DFT results

[PBEsol on r2SCAN geometries] cubic Ru-Ti compound RuTi (Pm-3m, #221), Be diffusing by the vacancy mechanism, on Ti's site, paired with a vacancy of Ti (remark: the same calculation in r2SCAN missed its lab check; may not be converged with the cell's size; an upper bound): Ea for diffusion at constant cv = 3.14 eV
[r²SCAN] cubic gold dialuminide (Fm-3m, #225), Cu diffusing by the vacancy mechanism, on Al's site, paired with a vacancy of Al (remark: this method missed its lab check; an upper bound): Ea for diffusion at constant cv = 0.99 eV
[PBEsol on r2SCAN geometries] trigonal tantalum heminitride (P-31m, #162), Pt diffusing by the vacancy mechanism, on Ta's site, paired with a vacancy of Ta (remark: the same calculation in r2SCAN missed its lab check): Ea for diffusion at constant cv = 3.10 eV
[optB86b-vdW on r2SCAN geometries] Ni2Si (Pnma), Mo migration by the vacancy mechanism, on Ni's site, paired with a vacancy of Ni, axes b < a < c (remark: the same calculation in r2SCAN missed its lab check): Ea for diffusion at constant cv = 1.64 eV
[r²SCAN] cubic trinickel silicide (Pm-3m, #221), Bi diffusing by the vacancy mechanism, starting from Bi on Ni's site and a vacancy of Ni, whose lowest pair has Bi moved to Si's site (remark: this method missed its lab check; an upper bound): Ea for diffusion at constant cv = 0.58 eV
[RPBE on r2SCAN geometries] TiSi2 (Cmcm), La migration by the vacancy mechanism, on Si's site, paired with a vacancy of Si, axes a < c < b (remark: the same calculation in r2SCAN missed its lab check): Ea for diffusion at constant cv = -0.09 eV
[optB86b-vdW on r2SCAN geometries] hexagonal niobium disilicide (P6₂22, #180), Li diffusing by the vacancy mechanism, on Si's site, paired with a vacancy of Si (remark: the same calculation in r2SCAN missed its lab check): Ea for diffusion at constant cv = 0.66 eV
[PBEsol on r2SCAN geometries] cubic rhodium aluminide (Pm-3m, #221), Ta diffusing by the vacancy mechanism, on Al's site, paired with a vacancy of Al (remark: the same calculation in r2SCAN missed its lab check; may not be converged with the cell's size): Ea for diffusion at constant cv = 3.15 eV
[PBEsol on r2SCAN geometries] trigonal divanadium nitride (P-31m, #162), Ag diffusing by the vacancy mechanism, on V's site, paired with a vacancy of V (remark: the same calculation in r2SCAN missed its lab check): Ea for diffusion at constant cv = 2.30 eV
[r²SCAN] RuSi (Pm-3m), Ta migration by the vacancy mechanism, on Si's site, paired with a vacancy of Si (remark: this method missed its lab check; may not be converged with the cell's size): Ea for diffusion at constant cv = 4.33 eV
[RPBE on r2SCAN geometries] VN (P-6m2), Mn migration by the vacancy mechanism, on N's site, paired with a vacancy of N (remark: the same calculation in r2SCAN missed its lab check; a lower path may be missing): Ea for diffusion at constant cv = 2.61 eV
[RPBE on r2SCAN geometries] NiAl (Pm-3m), Nb migration by the vacancy mechanism, on Ni's site, paired with a vacancy of Ni (remark: the same calculation in r2SCAN missed its lab check; an upper bound): Ea for diffusion at constant cv = 2.26 eV
[PBEsol on r2SCAN geometries] tetragonal copper dialuminide (I4/mcm, #140), Cd diffusing by the vacancy mechanism, on Al's site, paired with a vacancy of Al (remark: the same calculation in r2SCAN missed its lab check; an upper bound): Ea for diffusion at constant cv = 0.50 eV
[RPBE on r2SCAN geometries] tetragonal Ru-Al compound Ru₂Al₃ (I4/mmm, #139), Bi diffusing by the vacancy mechanism, starting from Bi on Ru's site and a vacancy of Ru, whose lowest pair has Bi moved to Al's site (remark: the same calculation in r2SCAN missed its lab check; an upper bound): Ea for diffusion at constant cv = 2.58 eV
[RPBE on r2SCAN geometries] trigonal niobium subnitride (P-31m, #162), Ga diffusing by the vacancy mechanism, on Nb's site, paired with a vacancy of Nb (remark: the same calculation in r2SCAN missed its lab check): Ea for diffusion at constant cv = 2.61 eV
[optB86b-vdW on r2SCAN geometries] Ti2N (P42/mnm), Ca migration by the vacancy mechanism, on Ti's site, paired with a vacancy of Ti (remark: the same calculation in r2SCAN missed its lab check): Ea for diffusion at constant cv = 1.95 eV
[r²SCAN] W2C (P-31m), Ge migration by the vacancy mechanism, on W's site, paired with a vacancy of W (remark: this method missed its lab check): Ea for diffusion at constant cv = 1.78 eV
[PBEsol on r2SCAN geometries] hexagonal tantalum(III) nitride (P-6m2, #187), Sb diffusing by the vacancy mechanism, on N's site, paired with a vacancy of N (remark: the same calculation in r2SCAN missed its lab check; a structure wasn't relaxed in its final electronic state): Ea for diffusion at constant cv = 4.01 eV
[RPBE on r2SCAN geometries] hexagonal pentatitanium trisilicide (P6₃/mcm, #193), Fe diffusing by the vacancy mechanism, on Ti's site, paired with a vacancy of Ti (remark: the same calculation in r2SCAN missed its lab check; a lower path may be missing): Ea for diffusion at constant cv = 2.50 eV
[PBEsol on r2SCAN geometries] cubic zirconium(IV) carbide (Fm-3m, #225), Zn diffusing by the vacancy mechanism, on Zr's site, paired with a vacancy of Zr (remark: the same calculation in r2SCAN missed its lab check; a lower path may be missing): Ea for diffusion at constant cv = 1.27 eV
[PBEsol on r2SCAN geometries] cubic trimolybdenum silicide (Pm-3n, #223), Au diffusing by the vacancy mechanism, on Mo's site, paired with a vacancy of Mo (remark: the same calculation in r2SCAN missed its lab check; an upper bound): Ea for diffusion at constant cv = 1.60 eV
[r²SCAN] hexagonal tantalum aluminum carbide Ta₂AlC (P6₃/mmc, #194), Mg diffusing by the vacancy mechanism, on Al's site, paired with a vacancy of Al (remark: this method missed its lab check): Ea for diffusion at constant cv = 0.94 eV
[RPBE on r2SCAN geometries] hexagonal titanium carbosilicide (P6₃/mmc, #194), Y diffusing by the vacancy mechanism, on Si's site, paired with a vacancy of Si (remark: the same calculation in r2SCAN missed its lab check): Ea for diffusion at constant cv = 0.99 eV
[RPBE on r2SCAN geometries] trigonal Ni-Al compound Ni₂Al₃ (P-3m1, #164), Re diffusing by the vacancy mechanism, on Ni's site, paired with a vacancy of Ni (remark: the same calculation in r2SCAN missed its lab check): Ea for diffusion at constant cv = 2.18 eV
[PBEsol on r2SCAN geometries] tetragonal Ti₂CN (I4₁/amd, #141), Ti-vacancy-assisted migration of Ti-site Sc, an ordered alloy (remark: the same calculation in r2SCAN missed its lab check): Ea for diffusion at constant cv = 4.62 eV
[RPBE on r2SCAN geometries] hexagonal titanium diboride (P6/mmm, #191), Ca diffusing by the vacancy mechanism, on Ti's site, paired with a vacancy of Ti (remark: the same calculation in r2SCAN missed its lab check; may not be converged with the cell's size): Ea for diffusion at constant cv = 5.81 eV
[optB86b-vdW on r2SCAN geometries] OsAl (Pm-3m), V migration by the vacancy mechanism, on Al's site, paired with a vacancy of Al (remark: the same calculation in r2SCAN missed its lab check; a lower, disordered structure isn't counted): Ea for diffusion at constant cv = 4.43 eV
[r²SCAN] tetragonal niobium nitride Nb₄N₃ (I4/mmm, #139), Na diffusing by the vacancy mechanism, on Nb's site, paired with a vacancy of Nb (remark: this method missed its lab check): Ea for diffusion at constant cv = 3.62 eV
[PBEsol on r2SCAN geometries] TiAl3 (I4/mmm), Cr migration by the vacancy mechanism, starting from Cr on Al's site and a vacancy of Al, whose lowest pair has Cr moved to Ti's site (remark: the same calculation in r2SCAN missed its lab check; an upper bound): Ea for diffusion at constant cv = 0.68 eV
[PBEsol on r2SCAN geometries] NbB2 (P6/mmm), Ir migration by the vacancy mechanism, on Nb's site, paired with a vacancy of Nb (remark: the same calculation in r2SCAN missed its lab check; an upper bound): Ea for diffusion at constant cv = 4.63 eV
[RPBE on r2SCAN geometries] TiTaN2 (I41/amd), Bi migration by the vacancy mechanism, an ordered alloy, on N's site, paired with a vacancy of N (remark: the same calculation in r2SCAN missed its lab check): Ea for diffusion at constant cv = 1.67 eV
[RPBE on r2SCAN geometries] HfN (Fm-3m), Ca migration by the vacancy mechanism, on Hf's site, paired with a vacancy of Hf (remark: the same calculation in r2SCAN missed its lab check): Ea for diffusion at constant cv = 4.38 eV